DFT results

Within PBE0-D3(BJ)/SMD//B3LYP-D4, OH⁻-induced splitting of Ge(OH)3-SnH3 (GeSn model cluster) at its Ge–Sn bond under aqueous conditions (3 additional explicit water molecules, 1 M etchant, associative mechanism) (remark: this method missed its lab check) is found to have a Gibbs energy of activation at 25 °C taken as the largest increase from the reactants or any preceding minimum of 70.9 kJ mol⁻¹ and a log₁₀(k_TST/s⁻¹) per bond (25 °C, [etchant] = 1 M) of 0.4.
the aqueous cleavage of the Si-O bond of Si(CH3)3-OSi(OH)3 (a cluster model of a silylated oxide or low-k film) by water (helped by ethylenediamine) (3 further explicit waters, etchant at 1 mol/L, associative path) was studied in ωB97M-V/SMD//B3LYP-D4 (remark: this method missed its lab check), where its Gibbs energy of activation at 25 °C taken as the largest increase from the reactants or any preceding minimum equals 89.0 kJ mol⁻¹, its log₁₀(k_TST/s⁻¹) per bond (25 °C, [etchant] = 1 M) equals -2.8 and its log k_2 (Eyring, per bond, k_2 in M⁻¹ s⁻¹, 25 °C, infinite dilution) equals -2.8.
the aqueous cleavage of the Si-O bond of Si(OH)-O at a bridgehead of the cage Si(OSiH2O)3SiH (a cluster model of SiO2) by water (neat H₂O, associative path, 3 added explicit H₂O) was studied in ωB97M-V/SMD//B3LYP-D4 (remark: this method missed its lab check), where its Gibbs energy of activation at 25 °C taken as the largest increase from the reactants or any preceding minimum equals 93.5 kJ mol⁻¹ and its base-10 logarithm of the per-bond Eyring rate (s⁻¹) in neat water at 25 °C equals -3.6.
Within ωB97M-V/SMD//B3LYP-D4, the aqueous Si(OH)3-CH2CH2SiH3 + H3O⁺ acid hydrolysis reaction (Si–C cleavage, cluster model of SiC or SiCO) (1 M etchant, 3 more waters treated explicitly, direct channel with no intermediate adduct, distinct from the lowest-lying path found) (remark: this method missed its lab check; probably too high, as the hydronium must stay beside the bond) is found to have a Gibbs energy of activation at 25 °C taken as the largest increase from the reactants or any preceding minimum of 210.9 kJ mol⁻¹.
the aqueous-phase reaction of HF with Si(OH)3-SiH3 (Si cluster model) that breaks the Si-Si bond (1 further explicit water, etchant at 1 mol/L, associative path) was studied in LC-ωPBE-D3(BJ)/SMD//B3LYP-D4 (remark: this method missed its lab check), where its Gibbs energy of activation at 25 °C taken as the largest increase from the reactants or any preceding minimum equals 116.0 kJ mol⁻¹ and its log₁₀(k_TST/s⁻¹) per bond (25 °C, [etchant] = 1 M) equals -7.5.
Within ωB97M-V/SMD//B3LYP-D4, aqueous Si–N bond cleavage by H2O, assisted by H3PO4, in the hydrogen-rich nitride or polysilazane cluster model SiH(NH2)2-NHSiH3 (with 3 extra explicit water molecules and 1 M etchant, via an associative route other than the lowest route identified) (remark: this method missed its lab check; rough, as a constrained structure stands in for a saddle; ωB97M-V's Si-N barriers are far below those from measured etch rates) is found to have a Gibbs energy of activation at 25 °C taken as the largest increase from the reactants or any preceding minimum of 44.4 kJ mol⁻¹.
H2O2-induced Ge–Ge bond oxidation in a GeH2(GeH3)-GeH3 cluster modeling elemental Ge under aqueous conditions (oxidation by a one-step mechanism, 1 mol dm⁻³ etchant, 3 explicit water molecules added) was studied in r2SCAN-D4/SMD//B3LYP-D4 (remark: this method missed its lab check; B3LYP-D4 and ωB97M-V disagree, so the saddle may be misplaced; ωB97M-V's barriers for Ge and SiGe are far above those from measured etch rates), where its Gibbs energy of activation at 25 °C taken as the largest increase from the reactants or any preceding minimum equals 108.3 kJ mol⁻¹ and its log₁₀(k_TST/s⁻¹) per bond (25 °C, [etchant] = 1 M) equals -6.2.
the aqueous cleavage of the Si-O bond of Si(OH)F2-OSiH3 (a cluster model of SiO2) by F⁻ (1 further explicit water, etchant at 1 mol/L, associative path) was studied in r2SCAN-D4/SMD//B3LYP-D4 (remark: this method missed its lab check; with so few waters the separated reactants lie too high, so the etchant seems too reactive), where its Gibbs energy of activation at 25 °C taken as the largest increase from the reactants or any preceding minimum equals 71.9 kJ mol⁻¹ and its log₁₀(k_TST/s⁻¹) per bond (25 °C, [etchant] = 1 M) equals 0.2.
Within PBE0-D3(BJ)/SMD//B3LYP-D4, the aqueous cleavage of the Si-F bond of Si(SiH3)3-F (a cluster model of silicon after a halogen's etch) by water (helped by NH4⁺) (with 3 extra explicit water molecules and 1 M etchant, via an associative route other than the lowest route identified) (remark: this method missed its lab check) is found to have a Gibbs energy of activation at 25 °C taken as the largest increase from the reactants or any preceding minimum of 81.4 kJ mol⁻¹.
the aqueous oxidation of the Si-Si bond of Si(SiH3)(NH2)(OH)-SiH3 (a cluster model of silicon with nitrogen) by peracetic acid (microsolvated by 3 additional H2O, c(etchant) = 1 mol/L, oxidation in multiple steps) was studied in ωB97M-V/C-PCM//B3LYP-D4 (remark: this method missed its lab check), where its Gibbs energy of activation at 25 °C taken as the largest increase from the reactants or any preceding minimum equals 51.4 kJ mol⁻¹ and its log₁₀(k_TST/s⁻¹) per bond (25 °C, [etchant] = 1 M) equals 3.8.
the reaction in which Cl2 oxidizes the Si-Si bond of the silicon model cluster Si(OH)3-SiH3 in water (oxidation by a one-step mechanism, 1 mol dm⁻³ etchant, 3 explicit water molecules added) was studied in ωB97M-V/SMD//B3LYP-D4 (remark: this method missed its lab check), where its Gibbs energy of activation at 25 °C taken as the largest increase from the reactants or any preceding minimum equals 84.5 kJ mol⁻¹, its log₁₀(k_TST/s⁻¹) per bond (25 °C, [etchant] = 1 M) equals -2.0 and its log k_2 (Eyring, per bond, k_2 in M⁻¹ s⁻¹, 25 °C, infinite dilution) equals -2.0.
Si–C bond scission in SiF3-CH3, a molecular model of low-k organosilicate glass, via acidic hydrolysis with H3O⁺ in water (2 additional explicit water molecules, 1 M etchant, associative mechanism) was studied in ωB97M-V/C-PCM//B3LYP-D4 (remark: this method missed its lab check; probably too high, as the hydronium must stay beside the bond), where its Gibbs energy of activation at 25 °C taken as the largest increase from the reactants or any preceding minimum equals 198.3 kJ mol⁻¹ and its log₁₀(k_TST/s⁻¹) per bond (25 °C, [etchant] = 1 M) equals -21.9.
the aqueous cleavage of the Si-Si bond of Si(OH)2-Si on an edge of a ten-atom cage cut from silicon and capped with H, as on a (100) face (a cluster model of silicon) by water (3 further explicit waters, in pure water, direct path with no adduct) was studied in ωB97M-V/C-PCM//B3LYP-D4 (remark: this method missed its lab check), where its Gibbs energy of activation at 25 °C taken as the largest increase from the reactants or any preceding minimum equals 75.6 kJ mol⁻¹ and its base-10 logarithm of the per-bond Eyring rate (s⁻¹) in neat water at 25 °C equals -0.4.
neutral Ga–As bond hydrolysis in Ga(OH)2(H2O)–AsH2 (GaAs cluster model) in water (6 extra explicit H2O, pure water, hydrolysis reaction) was studied in ωB97M-V/SMD//B3LYP-D4 (remark: this method missed its lab check; the metal has fewer neighbors than in many solids, so may react far more easily than its film; the metal may hold too few waters; ωB97M-V's barriers on metals are below measured ones), where its Gibbs energy of activation at 25 °C taken as the largest increase from the reactants or any preceding minimum equals 78.7 kJ mol⁻¹ and its base-10 logarithm of the per-bond Eyring rate (s⁻¹) in neat water at 25 °C equals -1.0.
Within LC-ωPBE-D3(BJ)/SMD//B3LYP-D4, the aqueous cleavage of the Si-O bond of SiF3-OSi(CH3)3 (a cluster model of a silylated oxide or low-k film) by HF2⁻ (3 further explicit waters, etchant at 1 mol/L, associative path) (remark: this method missed its lab check; rough, as its top isn't a saddle) is found to have a Gibbs energy of activation at 25 °C taken as the largest increase from the reactants or any preceding minimum of 34.7 kJ mol⁻¹ and a log₁₀(k_TST/s⁻¹) per bond (25 °C, [etchant] = 1 M) of 6.7.
the aqueous cleavage of the Si-O bond of Si(OH)F2-OSiH3 (a cluster model of SiO2) by water (helped by NH4⁺) (3 additional explicit water molecules, 1 M etchant, associative mechanism) was studied in ωB97M-V/SMD//B3LYP-D4 (remark: this method missed its lab check), where its Gibbs energy of activation at 25 °C taken as the largest increase from the reactants or any preceding minimum equals 50.2 kJ mol⁻¹, its log₁₀(k_TST/s⁻¹) per bond (25 °C, [etchant] = 1 M) equals 4.0 and its log k_2 (Eyring, per bond, k_2 in M⁻¹ s⁻¹, 25 °C, infinite dilution) equals 4.0.
the aqueous cleavage of the Si-O bond of Si(OSiH3)(OH)2-OSiH3 (a cluster model of SiO2) by HF (no further explicit waters, etchant at 1 mol/L, an alternative to the lowest path found, associative path) was studied in r2SCAN-D4/SMD//B3LYP-D4 (remark: this method missed its lab check), where its Gibbs energy of activation at 25 °C taken as the largest increase from the reactants or any preceding minimum equals 93.0 kJ mol⁻¹.
the aqueous oxidation of the Si-Si bond of SiH2(OH)-Si(OH)3 (a cluster model of silicon) by peracetic acid (3 further explicit waters, etchant at 1 mol/L, multistep oxidation) was studied in PBE0-D3(BJ)/SMD//B3LYP-D4 (remark: this method missed its lab check), where its Gibbs energy of activation at 25 °C taken as the largest increase from the reactants or any preceding minimum equals 70.6 kJ mol⁻¹ and its log₁₀(k_TST/s⁻¹) per bond (25 °C, [etchant] = 1 M) equals 0.4.
Within r2SCAN-D4/SMD//B3LYP-D4, the aqueous cleavage of the P-O bond of PO(OH)2-OSi(OH)3 (a cluster model of phosphosilicate glass) by HF (3 further explicit waters, etchant at 1 mol/L, associative path) (remark: this method missed its lab check) is found to have a Gibbs energy of activation at 25 °C taken as the largest increase from the reactants or any preceding minimum of 103.8 kJ mol⁻¹ and a log₁₀(k_TST/s⁻¹) per bond (25 °C, [etchant] = 1 M) of -5.4.
the aqueous cleavage of the Hf-O bond of Hf(OH)3-OHf(OH)3 (a cluster model of HfO2) by OH⁻ (4 further explicit waters, etchant at 1 mol/L, hydrolysis) was studied in ωB97M-V/C-PCM//B3LYP-D4 (remark: this method missed its lab check; the metal has fewer neighbors than in many solids, so may react far more easily than its film; the metal may hold too few waters; ωB97M-V's barriers on metals are below measured ones; forms with a further bridge, which can be much lower, were left out), where its Gibbs energy of activation at 25 °C taken as the largest increase from the reactants or any preceding minimum equals 66.4 kJ mol⁻¹ and its log₁₀(k_TST/s⁻¹) per bond (25 °C, [etchant] = 1 M) equals 1.2.
Within PBE0-D3(BJ)/SMD//B3LYP-D4, the aqueous cleavage of the Si-O bond of Si(CH3)3-OSi(OH)3 (a cluster model of a silylated oxide or low-k film) by HF with H3PO4 (explicit solvation by 3 extra waters, 1 molar etchant in preassociated form, direct channel, not via an adduct) (remark: this method missed its lab check) is found to have a Gibbs energy of activation at 25 °C taken as the largest increase from the reactants or any preceding minimum of 94.7 kJ mol⁻¹ and a common logarithm of the transition-state theory (TST) rate per bond per second with 1 molar pre-associated etchant at 25 °C of -3.8.
Si–N scission by OH⁻(aq) in SiH2(NH2)-NHSiH3 (H-rich nitride/polysilazane cluster model) (3 additional explicit water molecules, 1 M etchant, associative mechanism) was studied in DLPNO-CCSD(T)/CBS//B3LYP-D4 plus ωB97M-V/SMD solvation (remark: this method missed its lab check; ωB97M-V's Si-N barriers are far below those from measured etch rates), where its Gibbs energy of activation at 25 °C taken as the largest increase from the reactants or any preceding minimum equals 56.3 kJ mol⁻¹ and its log₁₀(k_TST/s⁻¹) per bond (25 °C, [etchant] = 1 M) equals 2.9.
germanium–hydrogen bond cleavage by HF in aqueous media for germanium modeled as a GeH(GeH3)2–H cluster (4 additional explicit water molecules, 1 M etchant, direct pathway without adduct formation) was studied in ωB97M-V/SMD//B3LYP-D4 (remark: this method missed its lab check; ωB97M-V's barriers for Ge and SiGe are far above those from measured etch rates), where its Gibbs energy of activation at 25 °C taken as the largest increase from the reactants or any preceding minimum equals 142.8 kJ mol⁻¹, its log₁₀(k_TST/s⁻¹) per bond (25 °C, [etchant] = 1 M) equals -12.2 and its log k_2 (Eyring, per bond, k_2 in M⁻¹ s⁻¹, 25 °C, infinite dilution) equals -12.2.
Within ωB97M-V/C-PCM//B3LYP-D4, the aqueous cleavage of the Si-H bond of SiH(GeH3)F-H (a cluster model of SiGe) by water (3 further explicit waters, in pure water, associative path) (remark: this method missed its lab check) is found to have a Gibbs energy of activation at 25 °C taken as the largest increase from the reactants or any preceding minimum of 81.7 kJ mol⁻¹ and a base-10 logarithm of the per-bond Eyring rate (s⁻¹) in neat water at 25 °C of -1.5.